Simulation summary

formula; space group; system; method; computed largest energy gap near the Fermi level [eV]; computed HOMO-LUMO gap [eV]
Cu2ZnSnS4; I-42m; Bi substituting for Sn, 1 in 4; MS2; 0.252; 0.000